formula; space group; case; theory; remark; result
Sc3Cu6Ga5; C2/m; neutral vacancy on the Sc sublattice (12-fold site), periodic cell with 28 atoms; r2SCAN+SOC; -; average DOS within approximately ±0.4 eV of the Fermi level 0.452 states/eV per atom
Ti3Mo2; R-3m; (0001) surface, 18.3 Å film; HSE12s; -; computed Eg 0.00 eV
B2 VRu; Pm-3m; (110) surface, 12.6 Å film; r2SCAN+SOC; -; vacuum work function 4.64 eV
Sr2AsI (11-20) surface; R-3m; 4.6 Å thick film; EV93; -; computed Eg 1.21 eV
Sr2UCuAgS5; Cm; -; MACE-MPA-0 (machine-learned potential); -; volume per atom 23.2 Å3/atom
SrYPt2P2; P-3m1; (11-20) surface, 6.1 Å film; DFT (LDA); doubtful: it includes the strain energy of another functional's geometry; E_surf 1.57 J m⁻²
ZrMn6AlSn5; P-6m2; -; DFT-r2SCAN; -; "average DOS within approximately ±0.4 eV of the Fermi level 0.503 states/eV per atom; spin polarization near EF -18.05 %; largest local magnetic moment (spin contribution) 2.633 μ_B"
MoP; P3m1; K replacing Mo, 1-in-18 replacement; DFT-HSE06; -; energy of substitution 5.93 eV